Calculated properties

interface model of monoclinic HfO<sub>2</sub>(001) on a-SiO<sub>2</sub>, Si atom (bonded to 4 O at 1.59 to 1.67 Å; 3.2 Å from the defect's centre; 1.2 Å into the amorphous SiO2 from the interface) at interstitial Hf (charge +4; 1.4 Å into the amorphous SiO2 from the interface) in a stack / r2SCAN ΔSCF on HSE06 geometries (remark: atoms' shifts narrowly missed their lab check; one small model of the interface; includes a wider rearrangement of the stack; atoms move off their sites; the frozen core made Si's shifts 12% too large in test molecules) / change in the same atom's Si 2p binding energy on introducing the defect: 1.17 eV
diamond cubic Si (Fd-3m), Mn<sub>Si</sub> center, charge -2, spin 5/2, about Td symmetry, nucleus: Si with 3 Si at 2.33 Å and 1 Mn at 2.43 Å, 2.43 Å from the atom with the most spin, mean of 4 alike / PBEsol on HSE06 geometries / Voronoi spin population of the atom: 0.045 electrons
gas-phase reaction TeCl2 → TeCl + Cl / r2SCAN-D4//PBE0-D3(BJ) (remark: spin-orbit coupling is treated only roughly) / bond strength as the dissociation enthalpy at T = 298 K: 251.8 kJ mol⁻¹
OCH<sub>3</sub>-functionalized α-cristobalite SiO<sub>2</sub>(101) (4.9 groups nm⁻²), reaction aniline → NHPh* + H* (by N-H scission, opening one of the surface's Si-O bonds), surface cell area 1.63 nm² / r2SCAN+rVV10 / length of the new H-O bond in the product: 0.98 Å / length of the new N-Si bond in the product: 1.73 Å